DFT results

the gas-phase protolysis NbCl3I2 + HI → NbCl2I3 + HCl by ωB97X-D3(BJ) -> activation entropy at 298 K and 1 bar (from separated reactants, singlet path) -155.0 J/(mol K), zero-point contribution to the activation enthalpy (from separated reactants, singlet path) -2.7 kJ/mol
the gas-phase ligand exchange RhCl3 + SiH2Cl2 → RhHCl2 + SiHCl3 by ωB97X-D3(BJ) (remark: a ground state's spin is unsure) -> activation entropy at 298 K and 1 bar (from separated reactants, singlet path) -184.9 J/(mol K), zero-point contribution to the activation enthalpy (from separated reactants, singlet path) 1.7 kJ/mol
gas-phase abstraction Ni(Me-amd)2 + OH → Ni(CH3NC(CH2)NCH3)(Me-amd) + H2O, Me-amd: N,N'-dimethylacetamidinate by ωB97X-D3(BJ) -> activation entropy at 298 K and 1 bar (from separated reactants, doublet path) -185.0 J/(mol K), zero-point contribution to the activation enthalpy (from separated reactants, doublet path) 5.5 kJ/mol
protolytic elimination of HF from ZrF₃I + HI to form ZrF₂I₂ in the gas phase by ωB97X-D3(BJ) -> activation entropy at 298 K and 1 bar (from separated reactants, singlet path) -139.1 J/(mol K), zero-point contribution to the activation enthalpy (from separated reactants, singlet path) -0.4 kJ/mol
vapor-phase conversion of RhCl(PF₃) into RhHClF(PF₃) via HF oxidative addition by ωB97X-D3(BJ) -> activation entropy at 298 K and 1 bar (from separated reactants, singlet path) -144.5 J/(mol K), zero-point contribution to the activation enthalpy (from separated reactants, singlet path) -0.8 kJ/mol
gas-phase abstraction SiH(N(CH3)2)3 + O → SiH(N(CH2)(CH3))(N(CH3)2)2 + OH by ωB97X-D3(BJ) -> activation entropy at 298 K and 1 bar (from separated reactants, triplet path) -105.9 J/(mol K), zero-point contribution to the activation enthalpy (from separated reactants, triplet path) -2.2 kJ/mol
vapor-phase conversion of IrCl₃ into Ir(SiH₃)₂Cl₃ via Si₂H₆ oxidative addition by ωB97X-D3(BJ) -> activation entropy at 298 K and 1 bar (from separated reactants, triplet path) -177.5 J/(mol K), zero-point contribution to the activation enthalpy (from separated reactants, triplet path) 3.6 kJ/mol
the gas-phase protolysis Mo(CH2CHCH2)Cp(CO)2 + (CH3)3CNH2 → Mo((CH3)3CNH)Cp(CO)2 + CH3CHCH2 by ωB97X-D3(BJ) -> activation entropy at 298 K and 1 bar (from separated reactants, singlet path) -183.5 J/(mol K), zero-point contribution to the activation enthalpy (from separated reactants, singlet path) -9.5 kJ/mol
gas-phase abstraction pathway from Al(CH₃)₂Cl + NH₂ to Al(CH₂)(CH₃)Cl + NH₃ by ωB97X-D3(BJ) -> activation entropy at 298 K and 1 bar (from separated reactants, doublet path) -157.7 J/(mol K), zero-point contribution to the activation enthalpy (from separated reactants, doublet path) 3.5 kJ/mol
gas-phase abstraction Cu(hfac)(vtms) + CH3 → Cu(Si(CH2)(CH3)2(CHCH2))(hfac) + CH4, hfac: hexafluoroacetylacetonate, vtms: vinyltrimethylsilane, SiC5H12 by ωB97X-D3(BJ) -> activation entropy at 298 K and 1 bar (from separated reactants, doublet path) -151.0 J/(mol K), zero-point contribution to the activation enthalpy (from separated reactants, doublet path) -1.4 kJ/mol
gas-phase reaction CoCp2 + SiF(OSiH3)3 → CoCpF + Si(OSiH3)3(cyclo[CHCHCHCHCH]), second reactant: a molecular model of a fluoride; surface modeled: silica by ωB97X-D3(BJ) (remark: spin-contaminated) -> activation entropy at 298 K and 1 bar (from separated reactants, doublet path) -205.6 J/(mol K), zero-point contribution to the activation enthalpy (from separated reactants, doublet path) 4.8 kJ/mol
gas-phase abstraction pathway from Ga(C₂H₅)₃ + CH₃ to Ga(CH₃CH)(C₂H₅)₂ + CH₄ by ωB97X-D3(BJ) -> activation entropy at 298 K and 1 bar (from separated reactants, doublet path) -121.6 J/(mol K), zero-point contribution to the activation enthalpy (from separated reactants, doublet path) -2.7 kJ/mol
gas-phase reaction InMe2(StBu) → InMe2(SH) + Me2C=CH2 by PBE0-D3(BJ) (remark: not checked against measurements) -> activation entropy at 298 K and 1 bar (one step) 42 J/(mol K)
gas-phase reaction of Sn(N(CH₃)₂)4 with N₂H₄ to form Sn(N(CH₃)₂)3(NH₂NH) and HN(CH₃)₂ by ωB97X-D3(BJ) -> activation entropy at 298 K and 1 bar (from separated reactants, singlet path) -177.2 J/(mol K), zero-point contribution to the activation enthalpy (from separated reactants, singlet path) -1.6 kJ/mol
gas-phase protolysis MoCp2Cl2 + HCOOH → Mo(HCOO)CpCl2 + CpH by ωB97X-D3(BJ) -> activation entropy at 298 K and 1 bar (from separated reactants, triplet path) -161.7 J/(mol K), zero-point contribution to the activation enthalpy (from separated reactants, triplet path) -17.3 kJ/mol
gas-phase silylation NbH3Cp2 + SiH4 → NbH2(SiH3)Cp2 + H2 by ωB97X-D3(BJ) -> activation entropy at 298 K and 1 bar (from separated reactants, singlet path) -137.4 J/(mol K), zero-point contribution to the activation enthalpy (from separated reactants, singlet path) 0.5 kJ/mol
protolytic elimination of CH₄ from GaH₂(CH₃) + H₂ to form GaH₃ in the gas phase by ωB97X-D3(BJ) -> activation entropy at 298 K and 1 bar (from separated reactants, singlet path) -120.2 J/(mol K), zero-point contribution to the activation enthalpy (from separated reactants, singlet path) 13.1 kJ/mol
gas-phase protolysis Rh(C2H4)2Cp + PH₃ → Rh(C₂H₄)₂(PH₂) + CpH by ωB97X-D3(BJ) -> activation entropy at 298 K and 1 bar (from separated reactants, singlet path) -157.8 J/(mol K), zero-point contribution to the activation enthalpy (from separated reactants, singlet path) -3.3 kJ/mol
protolytic elimination of CH₄ from Si(CH₃)₄ + HI to form SiI(CH₃)₃ in the gas phase by ωB97X-D3(BJ) -> activation entropy at 298 K and 1 bar (from separated reactants, singlet path) -128.8 J/(mol K), zero-point contribution to the activation enthalpy (from separated reactants, singlet path) 11.8 kJ/mol